Calculated properties

According to ωB97M-V//ωB97X-D3(BJ), the gas-phase dissociative ionization e⁻ + SiEt(NMe2) → Si(NMe2)⁺ + C2H5 + 2 e⁻ (remark: not checked against measurements) has a 0 K thermochemical limit for the reaction of 9.17 eV. According to PBE0-D4//rev-vdW-DF2, solid Ti(C5H5)2(CH3Se)2 (CH3Se has SMILES C[Se-]) (molecular lattice, space group P41212, primitive-cell Z = 4) (remark: the same calculation in rev-vdW-DF2 missed its lab check on differences between like compounds) has an E_sub (no ZPE or thermal corrections) of 114.6 kJ/mol, a ΔH_subl at T = 298 K of 110.1 kJ/mol and a D4 London dispersion contribution to the sublimation energy (no vibrations) of 107.5 kJ/mol. At the DD-RSH-CAM level, interstitial Pt in alpha-Al2O3 in R-3c (remark: this charge state isn't settled) shows a minimum Pt–O interatomic distance in charge state +4 of 1.95 Å, a minimum Pt–O interatomic distance in charge state +3 of 1.98 Å, a minimum Pt–O interatomic distance in charge state +2 of 2.11 Å, a minimum Pt–O interatomic distance in charge state +1 of 2.02 Å, a minimum Pt–O interatomic distance in charge state 0 of 1.92 Å and a minimum Pt–O interatomic distance in charge state -2 of 2.22 Å. According to ωB97M-V//ωB97X-D3(BJ), gaseous SnHMe3 (name: hydridotrimethyltin) has a ΔE_relax (cation, neutral geometry → cation geometry) of -1.01 eV. According to r²SCAN, wurtzite-type AlN with lutetium substituted on 8.33% of the cation sites ((0001) thin film under +1% biaxial strain, one quasirandom Al₄₄Lu₄N₄₈ supercell, monodomain state) (remark: not checked against measurements) has an elastic tensor component C11 of 351 GPa, an elastic tensor component C12 of 127 GPa, an elastic tensor component C13 of 112 GPa, an elastic tensor component C33 of 306 GPa and an elastic tensor component C44 of 117 GPa. According to optB88-vdW//rev-vdW-DF2, CH₃C(CH₂)(CH₃)N on Si-terminated tetragonal MoSi₂(112) (remark: the same calculation in rev-vdW-DF2 missed its lab check; the surface itself rearranges) has a formation energy referenced to gas-phase CH₄, NH₃ and H₂ of 1.72 eV. According to r2SCAN ΔSCF, a Zn atom (with a share of the trapped electrons; neighbours O at 1.95, 2.05 and 2.16 Å; nearest metal Ga at 2.39 Å; 3.61 Å from the defect) at an O vacancy holding one H (charge -1; as H on metal; the missing O was bonded to 1 Ga and 2 Zn; nearest metals Zn at 1.6 Å, Zn at 1.9 Å, Ga at 2.0 Å, Zn at 2.9 Å and Ga at 3.3 Å) in amorphous In-Ga-Zn-O (In:Ga:Zn = 1:1:2) (remark: not checked against measurements; a learned potential made the glass; it may ionize in a larger cell; metals trap two of the electrons, and in HSE06 such forms are almost never as stable as charge +1; without the cell's charged background, about 0.2 eV higher per unit of positive charge) has a zinc 2p core-level binding energy minus its mean value in the film without defects of -0.04 eV. According to GGA-PBEsol, the band of the bend of SiH bonded to three Si (the lower in wavenumber of 2 such; one mode per cell) at the reacting site before the step SiH3CH3(g) → SiH2CH3* + H* (at two bonded surface atoms (bare Si and bare Si)) on Si(110) with adsorbed H covering the rest of the surface (cell area 1.3 nm²) (remark: not checked against measurements; rough, from few k-points) has an IIR per cell (in-plane, x + y) of 70 km/mol. At the BEEF-vdW on rev-vdW-DF2 geometries level, an ordered monolayer of the thiol C7H8S (R-SH → RS* + ½ H2, R = benzyl) on bare Ru(0001) (remark: not checked against measurements; a small difference, which magnifies errors) shows a differential reaction energy per molecule from 3.17 to 3.97 molecules/nm² (negative = favorable) of -1.6 eV and a differential reaction energy per molecule from 3.97 to 4.54 molecules/nm² (negative = favorable) of -0.8 eV. According to PBE0-D3(BJ)//ωB97X-D3(BJ), the silyl-transfer reaction InCl₃ + Si₂H₆ → In(SiH₃)Cl₂ + SiH₃Cl in the gas phase (remark: not checked against measurements) has a reaction enthalpy ΔHr (298 K) of -32.9 kJ/mol. At the transition-state theory on HSE06-D3(BJ)//r2SCAN+rVV10 with a CCSD(T) cluster correction level, the etch step (*O)3Si(CH3) + HCl(g) → (*O)2SiCl(CH3) + *OH (HCl breaking the Si-O back bond) on α-cristobalite SiO₂(101) surface with 4.9 single silanols/nm² (1.63 nm² surface cell) (remark: r2SCAN+rVV10 missed its lab check on barriers) shows a log₁₀ of the barrier-crossing rate (s⁻¹ per free site) from the gas phase at 25 °C and 1 Torr of -25.3, a log₁₀ of the barrier-crossing rate (s⁻¹ per free site) from the gas phase at 250 °C and 1 Torr of -13.5, a log₁₀ of the barrier-crossing rate (s⁻¹ per free site) from the gas phase at 600 °C and 1 Torr of -7.2, a log₁₀ of the surface reaction rate constant k (s⁻¹) from the adsorbed state at 25 °C of -22.6, a log₁₀ of the surface reaction rate constant k (s⁻¹) from the adsorbed state at 250 °C of -7.9 and a log₁₀ of the surface reaction rate constant k (s⁻¹) from the adsorbed state at 600 °C of -0.1. According to r²SCAN, F-43m 3C-SiC with Ge impurities filling 3.12% of the C sites (N_Ge = 1.5×10²¹ cm⁻³) (ordered array of charge-neutral dopants, undoped r2SCAN cell parameters, dopant point group -43m) (remark: not checked against measurements) has an interatomic distance from Ge averaged over its first nearest neighbors (1NN) of 2.157 Å, a Ge off-center displacement of 0.00 Å and an average first-nearest-neighbor (1NN) distance at the host site prior to substitution of 1.887 Å. At the r2SCAN+rVV10 level, a t-ZrO₂ (001) slab in vacuum (P42/nmc, 6 cation layers) (planes indexed using lattice constants 3.6, 3.6, 5.2 Å, after adsorption of 4 H₂O on each face of the 26 Å² cell) (remark: not checked against measurements; it may have no barrier to the lower form; some molecules are loosely bound and turn easily; sensitive to the arrangement of H; only metastable; the k-mesh can miss a band edge) shows an electron affinity (EA) based on the bulk conduction band edge, averaged over the top and bottom surfaces of 2.95 eV. According to r2SCAN with spin–orbit coupling, hexagonal BaTiSe₃ (relaxed using the r2SCAN functional) (remark: without dispersion, so weakly bound layers or chains may lie too far apart) has a G/A (ballistic) across (0001) of 0.0946 ×10¹⁵ S/m², a G/A (ballistic) across (101̄0) of 0.0495 ×10¹⁵ S/m², a G/A (ballistic) across (112̄0) of 0.0498 ×10¹⁵ S/m² and a G/A (ballistic) across (101̄1) of 0.0799 ×10¹⁵ S/m². According to harmonic transition-state theory on RPBE//rev-vdW-DF2, *SiHBr → *SiH + *Br over W(110) has a log₁₀ of the forward rate constant kf (s⁻¹) at 200 °C of 6.4, a log₁₀ of the forward rate constant kf (s⁻¹) at 300 °C of 7.4, a log₁₀ of the forward rate constant kf (s⁻¹) at 400 °C of 8.2 and a log10 of the backward rate constant in site⁻¹ s⁻¹ at 300 °C and unit coverages of 1.4. According to HSE06 on r2SCAN geometries, an O atom (bonded to 1 In and 2 Ga; 3.05 Å from the defect) at an O vacancy holding one H (charge -1; as H on metal; the missing O was bonded to 1 In, 1 Ga and 2 Zn; nearest metals Zn at 1.8 Å, In at 2.0 Å, Ga at 2.2 Å, Zn at 2.3 Å and In at 3.4 Å) in amorphous InGaZnO4 (cooled at 270 K/ps) (remark: such values missed their lab check; a learned potential made the glass; it may ionize in a larger cell; metals trap two of the electrons, and in HSE06 such forms are almost never as stable as charge +1; includes a lasting rearrangement of the glass) has a ¹⁷O quadrupolar coupling constant C_Q of 4.97 MHz. At the PBEsol on r2SCAN+rVV10 geometries level, Nb on the Ti site at the 180° ferroelectric domain wall on the (100) plane in tetragonal PbTiO₃ (pseudomorphic to SrTiO₃, q = +1, defect coordinates (0.5, 0.5, 0.5) referred to the non-polar parent structure, defect coverage of one per 145 Å² of wall, planar wall displacement) (remark: not checked against measurements) shows an intrinsic domain-wall motion barrier (no defect) for the same wall area of 0.756 eV. According to CCSD(T)//ωB97X-D3(BJ), the gas-phase dissociative electron attachment e⁻ + GaHCl2 → GaCl2 + H⁻ (remark: not checked against measurements) has a 0 K thermochemical limit for the reaction of 2.61 eV. At the HSE06 on r2SCAN geometries level, an O atom (bonded to 1 In, 2 Ga and 1 Zn at 1.82 to 2.25 Å) in amorphous In-Ga-Zn-O (In:Ga:Zn = 2:2:1) (melt-quench model no. 7, without defects) (remark: such values missed their lab check; a learned potential made the glass) shows a ¹⁷O quadrupolar coupling constant C_Q of 3.89 MHz. At the r²SCAN level, an O atom (bonded to 2 In and 1 Ga; 2.88 Å from the defect) at an O vacancy holding one H (charge +1; as H on metal; the missing O was bonded to 2 In and 2 Ga; nearest metals Ga at 1.8 Å, Ga at 2.0 Å, In at 2.3 Å, In at 2.4 Å and Ga at 3.4 Å) in amorphous In-Ga-Zn-O (In:Ga:Zn = 4:1:1) (remark: such values missed their lab check; a learned potential made the glass) shows a ¹⁷O quadrupolar coupling constant C_Q of 3.73 MHz and an asymmetry ηQ of the quadrupole coupling tensor of 0.61. At the transition-state theory on PBEsol level, a single adatom of W on the Ta(110) substrate capped with one pseudomorphic Ti layer (remark: not checked against measurements; the program warned about an electronic state; the added element's arrangement is assumed) shows an adatom hop rate per path along the easy diffusion direction at 25 °C of 790 s⁻¹, an adatom hop rate per path along the easy diffusion direction at 100 °C of 70000 s⁻¹, an adatom hop rate per path along the easy diffusion direction at 250 °C of 1.2e+07 s⁻¹ and an adatom hop rate per path along the easy diffusion direction at 400 °C of 2e+08 s⁻¹. According to PBEsol on r2SCAN+rVV10 geometries, Yb in place of Li at the 180° domain wall on (11-20) in R3c LiNbO3 (the Y wall, charge +2, defect at (0.25, 0.25, 0.25) of the non-polar parent's rhombohedral cell, one defect per 82 Å² of wall) (remark: not checked against measurements) has an intrinsic domain-wall motion barrier (no defect) for the same wall area of 0.172 eV. According to r2SCAN-D4//ωB97X-D3(BJ), the reaction OsS₂(g) + e⁻ → OsS(g) + S⁻(g) (remark: not checked against measurements) has a 0 K thermochemical limit for the reaction of 3.34 eV. According to LAK on r2SCAN geometries, an O atom (bonded to 2 In and 1 Zn at 1.94 to 2.10 Å) in amorphous In-Ga-Zn-O (In:Ga:Zn = 5:1:3) (melt-quench model no. 3, without defects) (remark: such values missed their lab check; a learned potential made the glass) has a ¹⁷O quadrupolar coupling constant C_Q of 4.97 MHz.